Calculated properties

[rev-vdW-DF2] CH2OH adsorbed on Ru(0001) precovered with 2.9 CH2CHCH2 per nm², 1.02 nm² cell: net QTAIM charge on the adsorbate = -0.33 e, adsorption-induced work function change = -0.10 eV, highest-frequency harmonic mode of the adsorbate = 3402 cm-1
[rev-vdW-DF2] bilayer of BiTeBr (Te-Bi-Br from the bottom) on BiTeBr (Br-Bi-Te from the bottom) sliding from AcB CaB to AcB AbC stacking, stacking sequence read from the bottom up, capital letters denote anions (remark: not checked against measurements): in-plane lattice constant held at the single-layer value = 4.279 angstrom, change in the vacuum-to-vacuum electric potential difference, top minus bottom = 90.1 mV, switchable vertical polarization in 2D (half the absolute difference in areal dipole density between the two states) = 0.399 pC/m, C11 (2D, monolayer) = 29.4 N/m, C12 (2D, monolayer) = 7.7 N/m
[BEEF-vdW on rev-vdW-DF2 geometries] bare Ag(111), ordered monolayer of the carboxylic acid C13H10O2 (R-COOH → RCOO* + ½ H2, R = biphenyl-4-yl) (remark: not checked against measurements; a small difference, which magnifies errors): differential reaction energy per molecule from 3.47 to 3.97 molecules/nm² (negative = favorable) = -1.3 eV, differential reaction energy per molecule from 3.97 to 4.63 molecules/nm² (negative = favorable) = -1.1 eV
[PBEsol] CuAl₂ [#140], random substitution of aluminum by antimony, 18% of Al sites, equivalent to 11.9 per 100 total lattice sites (remark: not fully relaxed): typical nearest-neighbour Sb–Sb separation = 3.26 angstrom, typical shortest Sb–Cu distance for each Sb atom = 2.64 angstrom, typical shortest Sb–Al distance for each Sb atom = 2.83 angstrom, typical nearest-neighbour Cu–Cu separation = 2.48 angstrom, typical shortest Cu–Al distance for each Cu atom = 2.53 angstrom, typical nearest-neighbour Al–Al separation = 2.75 angstrom
[PBEsol] α-cristobalite SiO2(101) with 4.9 single silanols per nm², band of the Si-O stretch of OH bonded to Hf and Si (one mode per cell) at the reacting site after the step Ta-O-H* + HfCl4 → Ta-O-HfCl3* + HCl (earlier: TaCl5 binds at O-H and loses Cl as HCl, then H2O replaces the grafted group's Cl with OH, releasing HCl (four times)), 1.6 nm² cell (remark: not checked against measurements; the product may have lower forms; rough, from few k-points): IR intensity per cell summed over both in-plane directions = 0.6 km/mol
[r2SCAN] interstitial Ta in amorphous Al₂O₃, in the 0 charge state, mean over the most stable site of each cell (remark: this method missed its lab check; a learned potential made the glass): shortest Ta–X distance (X = any atom) = 1.95 angstrom
[PBEsol ΔSCF on HSE06 geometries] amorphous HfO₂ film on amorphous SiO₂, O atom (bonded to 2 Si at 1.59 to 1.64 Å with an angle of 124°; 2.7 Å from the defect's centre; 2.2 Å into the amorphous SiO2 from the interface) at an O vacancy with added 2 F (charge 0; 0.5 Å into the amorphous HfO2 from the interface) in a stack (remark: atoms' shifts narrowly missed their lab check; one small model of the interface; includes a wider rearrangement of the stack; includes this model's interface dipole): ΔBE(O 1s) vs. the interior mean of defect-free amorphous HfO₂ = 2.03 eV, initial-state O 1s CLS vs. the mean line of the defect-free a-HfO₂ interior = 0.51 eV, final-state contribution to the O 1s core-level shift relative to the mean line inside defect-free amorphous HfO₂ = 1.52 eV
[LDA] wurtzite AlN with Ga on 12.5% of the cation sites and Y on 12.5% of the cation sites, stress-free, one quasi-random Al36Ga6Y6N48 cell, uniform polarization reversal through the layered hexagonal structure: ½ΔP on switching, c-axis component = 126.1 μC/cm²
[PBEsol on r2SCAN+rVV10 geometries] TiN/o-Hf₀.₅Zr₀.₅O₂/TiN stack in short circuit ((001)-oriented Pca2_1 film, N-terminated (111) electrodes), 8 cation planes thick, ordered alloy, rock-salt TiN strained to fit the film, abrupt single-domain model, polarization counted from cubic fluorite, with 1 O added for each outermost cation at its top interface, at the top electrode (remark: the same calculation in r2SCAN+rVV10 missed its lab check; an electrode reconstructed; sensitive to spin; includes any change in the interface's bonding): change in electron Schottky barrier height on polarization reversal (P away from minus toward the electrode) = 1.37 eV
[r2SCAN] germanium vacancy close to the interface between SiO₂ and Si₀.₇₅Ge₀.₂₅(001) strained to the Si lattice constant, 4.7 Å into Si₀.₇₅Ge₀.₂₅ from interface 2, local environment 1 Ge + 3 Si (remark: one site in one model; one charge is only metastable; the same calculation in HSE06 missed its lab check): +2/+1 trap level above the Si₀.₇₅Ge₀.₂₅ valence band edge = -0.49 eV
[rev-vdW-DF2//r2SCAN+rVV10] InSb (110) surface, otherwise clean, reaction C2H5* + H* → C2H6(g) (recombinative desorption) at two bonded surface atoms (In-C2H5 and Sb-H), in-plane supercell area 1.80 nm² (remark: not checked against measurements): reaction energy including product desorption = -0.76 eV, surface reaction energy excluding product desorption = -0.97 eV, product desorption energy = 0.21 eV
[r2SCAN+rVV10] polar orthorhombic (Pca21) Hf0.5Zr0.5O2 with N on 3.12% of the anion sites and compensating vacancies on 1.56% of the O sites, clamped to the polar phase's (111) plane at +2% biaxial strain, in its own lowest orientation, one quasi-random Hf16Zr16O61N2 cell: mean Bader charge on Hf atoms = 2.72 e, mean Bader charge on Zr atoms = 2.67 e, mean Bader charge on O atoms = -1.36 e, mean Bader charge on N atoms = -1.71 e
[HSE06-D3(BJ)//r2SCAN+rVV10] β-ZrF4(100), ligand transfer F* + SiHCl(CH3)2 → H* + SiFCl(CH3)2, which hands H to a top Zr atom (originally bonded to 6 F), 1.54 nm² cell (remark: not checked against measurements): adsorption energy before reaction (negative if bound) = -0.71 eV, ΔE (separated reactants → separated products) = 0.98 eV, energy of reaction from the isolated reactants to the adsorbed products, without desorption = -0.15 eV, E_des of the gaseous product = 1.13 eV
[r2SCAN+rVV10] Si₀.₅Ge₀.₅(100)-2×1 with one Cl saturating the dangling bond of each dimer atom, etch step (*Si)SiCl3 → *SiCl + SiCl2(g) (SiCl2 leaving; once the site has reacted with 2 HCl), at the Si initially bonded to Cl at 2.04, 2.04 and 2.04 Å and to Si at 2.38 Å, breaking its 2.04 Å and 2.38 Å bonds, 1.22 nm² cell (remark: this method missed its lab check on barriers; includes the strain of a crowded layer; one random arrangement of the alloy): activation barrier = 1.69 eV
[r2SCAN + Landauer transport] Mo on the Si sublattice at the (131) twin in C54 TiSi₂, solute density 1.37 per nm², axis labels chosen so that a < b < c (remark: this method missed its lab check on pure metals' clean boundaries; may not be converged): solute-induced increase in specific grain boundary resistance = -0.010 fΩ m², AR = 1.93 fΩ m², average electron reflection coefficient = 54.7 %, Landauer–Büttiker conductance per unit area = 0.2826 ×10¹⁵ S/m²
[RPBE on r2SCAN geometries] TaSi₂ [#180], Sb_{Ta} defect, Δμ_i ≤ 0 and vacancy E_f ≥ 0 as the only bounds on the rich limits, no limits from other compounds (remark: not checked against measurements): heat of solution of bulk antimony at the Ta-rich limit = 5.69 eV, heat of solution of bulk antimony at the Si-rich limit = 4.36 eV
[transition-state theory on r2SCAN+rVV10] Nb adatom at a close-packed Pt(100) step (remark: this method missed its lab check on barriers; the adatom is metastable, as it's lower once it enters or rearranges the surface; the program warned about an electronic state): rate constant k(25 °C) per path for terrace hops = 6.9e-20 s⁻¹, rate constant k(100 °C) per path for terrace hops = 1.6e-13 s⁻¹, rate constant k(250 °C) per path for terrace hops = 3e-06 s⁻¹, rate constant k(400 °C) per path for terrace hops = 0.031 s⁻¹
[LAK on r2SCAN geometries] amorphous In-Ga mixed oxide with a molar In-to-Ga ratio of 3:1, O atom (bonded to 3 In and 1 Ga; to 2 In and 1 Ga without the defect; 3.33 Å from the defect) at interstitial H (charge -1; as a hydroxyl; nearest metals In at 2.6 Å, In at 2.6 Å, In at 2.7 Å, In at 2.7 Å and In at 3.1 Å) (remark: such values missed their lab check; a learned potential made the glass; metals trap two of the electrons, and in HSE06 such forms are almost never as stable as charge +1; includes a lasting rearrangement of the glass): ¹⁷O quadrupolar coupling constant C_Q = 2.09 MHz
[harmonic transition-state theory on rev-vdW-DF2] the reaction MoO2F2* → MoOF2* + O* on Mo(110) precovered with 10.7 O per nm², 1.12 nm² cell (remark: this method missed its lab check on clean surfaces' barriers; the layer has a lower arrangement that the search missed; the barrier may be far too high, as the path may not begin at the reactant's lowest pose; the layer rearranges into a higher form than its reference, and a lower one may exist): log10 of the reactive uptake coefficient at 300 °C, excluding site blocking by the layer = 0.0
[r2SCAN] amorphous phase of In-Ga-Zn-O with 1:3:6 cation stoichiometry, O atom (bonded to 1 In, 1 Ga and 2 Zn; 3.26 Å from the defect) at interstitial H (charge -1; as a hydroxyl; nearest metals Zn at 2.6 Å, Zn at 2.6 Å, Zn at 2.6 Å, Ga at 2.6 Å and Zn at 2.8 Å) (remark: such values missed their lab check; a learned potential made the glass; it may ionize in a larger cell; metals trap two of the electrons, and in HSE06 such forms are almost never as stable as charge +1; includes a lasting rearrangement of the glass): ¹⁷O quadrupolar coupling constant C_Q = 2.87 MHz, asymmetry η_Q of the quadrupole coupling tensor = 0.47
[r2SCAN with HSE06 band edges] wurtzite BeO [#186], Nb_{Be} defect (remark: an unsure finite-size correction; such peaks were too low in GaN): emission peak energy for radiative electron capture in charge state +2 = 4.53 eV
[ωB97M-V/C-PCM//B3LYP-D4] reaction of the F⁻ anion with MoO₂(OH)–OMoO₂OH (model compound for MoO₃) that cleaves the Mo–O linkage in water, 6 added explicit waters, c(etchant) = 1 mol/L, via initial addition of the new group to the metal (remark: this method missed its lab check; rough, as its top isn't a saddle; the metal has fewer neighbors than in many solids, so may react far more easily than its film; the metal may hold too few waters; ωB97M-V's barriers on metals are below measured ones; forms with a further bridge, which can be much lower, were left out): largest free energy barrier at 25 °C measured from the reactants or any preceding minimum = 58.3 kJ/mol, log10 of the per-bond transition state theory rate in s⁻¹ at 25 °C in 1 M etchant = 2.6
[PBE0-D3(BJ)//ωB97X-D3(BJ)] reactant complex of the gas-phase abstraction Ni(tmeda)Cl2 + O → Ni(CH3N(CH2)CH2CH2N(CH3)CH3)Cl2 + OH, triplet; tmeda: tetramethylethylenediamine (remark: not checked against measurements; spin-contaminated): ΔH(298 K) relative to separated reactants = -80.1 kJ/mol
[r2SCAN] the Σ11 (113)[1-10] symmetric tilt grain boundary in fluorite NiSi2, pulled along its normal at 0 K with the lateral lattice held, 42-site bicrystal 3.8 Å across at its narrowest with boundaries 12 Å apart, 450 eV cutoff: mean lateral stress at the highest normal stress, tension positive = 11.2 GPa, shear stress on the boundary plane at the peak normal stress = 0.0 GPa
[RPBE//r2SCAN+rVV10] clean (111) surface of Al, reaction H2O → OH* + H* (dissociative adsorption), in-plane supercell area 1.10 nm² (remark: r2SCAN+rVV10 missed its lab check on barriers): activation barrier from the adsorbed state = 0.74 eV, ΔE_TS with reactants at infinite separation as reference = 0.68 eV, ΔE‡_rev = 0.83 eV
[r2SCAN+rVV10] amorphous InGaZnO4 with 6.9 OH per nm², band of the O-H stretch of hydrogen-bonded OH bonded to Ga and In (one mode per cell) at the reacting site after the step O-H* + AlMe3 → O-AlMe2* + CH4, 1.2 nm² cell (remark: one small patch, and a learned potential made the glass; the product may have lower forms): average bond length for the stretching mode = 0.979 angstrom, Cartesian harmonic force constant k coupling the two atoms along their bond = 41.6 eV/Å², d(H···O) = 1.84 angstrom
[rev-vdW-DF2] TiBr4 adsorbed on Al-terminated γ-TiAl(110) precovered with 8.8 H per nm², 1.37 nm² cell (remark: this method missed its lab check on clean surfaces): energy of adsorption (negative = exothermic) = -2.44 eV, shift in adsorption energy vs. the clean surface (positive if weaker) = -0.05 eV
[transition-state theory on r2SCAN+rVV10] clean (110) GaP, reaction Te(C2H5)2(g) → TeC2H5* + C2H5* (dissociative adsorption; TeC2H5 goes to the Ga atom and C2H5 to the P atom) at two bonded surface atoms (bare Ga and bare P), A_cell = 1.25 nm² (remark: this method missed its lab check on barriers): log10 of the first-order rate constant in s⁻¹ for barrier crossing from the adsorbed state at 400 °C = -0.2, log10 of the first-order rate constant in s⁻¹ for barrier crossing from the adsorbed state at 550 °C = 2.4, log10 of the first-order rate constant in s⁻¹ for barrier crossing from the adsorbed state at 700 °C = 4.1
[r2SCAN molecular dynamics] fluorinated (-111)-oriented surface of monoclinic-phase HfO₂ with fluorine at 18.3 atoms per square nanometre, one impact of a neutral 50 eV Ne atom, polar angle 0°, aim 0.1 Å from highest Hf, trajectory clearing F at 1.8 Å above the top by 0.54 Å and Hf at the top by 0.10 Å, T_slab = 0 K (remark: not checked against measurements; one trajectory, not a mean): final translational energy E_f of scattered Ne = 10.15 eV, reflected Ne energy as a percentage of its incident energy = 20.3 %, kinetic energy of the F ejected from the front = 3.68 eV, exit angle of the F ejected from the front (from the normal) = 49 degrees, angle of emergence of the backscattered Ne from the normal = 58 °, Ne scattering angle on reflection (0 = undeflected) = 122 °
[rev-vdW-DF2//r2SCAN+rVV10] bare (110) face of GaAs with −3.0% strain parallel to the surface, reaction AsH3(g) → AsH2* + H* (dissociative adsorption; AsH2 goes to the Ga atom and H to the As atom) at two bonded surface atoms (bare Ga and bare As), in-plane supercell area 1.27 nm² (remark: not checked against measurements): adsorption energy before reaction (negative if bound) = -0.49 eV, reaction energy relative to the separated reactants = -0.01 eV, reaction energy at the most stable site found, from separated reactants to product = -0.54 eV
[r2SCAN+rVV10] β-phase Ga₂O₃(010) surface after hydroxylation, with areal densities of 5.8 nm⁻² for terminal OH and 5.8 nm⁻² for bridging OH, reaction O-Sn(tBu)(NMe2)2* + H2O → O-Sn(tBu)(NMe2)(OH)* + HNMe2 (co-reactant's ligand exchange; following O-H* + Sn(tBu)(NMe2)3 → O-Sn(tBu)(NMe2)2* + HNMe2; the grafted Sn is bonded to one O and one OH of the surface), in-plane supercell area 1.37 nm²: interatomic distance of the newly created Sn-O bond in the reaction product = 2.01 angstrom, interatomic distance of the newly created H-O bond in the reaction product = 0.97 angstrom
[LAK on r2SCAN geometries] amorphous phase of In-Ga-Zn-O with 2:3:1 cation stoichiometry, Ga atom (neighbours O at 1.81, 1.85 and 1.85 Å; nearest metal In at 2.97 Å; 1.63 Å from the defect) at an O vacancy with one H 2.3 Å away (charge 0; as H on metal; the missing O was bonded to 2 In and 1 Ga; the metals nearest to the vacant site are Ga at 1.6 Å, In at 1.9 Å, In at 3.3 Å, In at 3.4 Å and Ga at 3.6 Å) (remark: a learned potential made the glass; this form is never the stable one in HSE06): s-projected atomic spin population (PAW sphere) = 0.051 electrons, p-projected spin density integrated over the atomic PAW sphere = 0.076 electrons, d-orbital spin population in the atom's PAW sphere = 0.016 electrons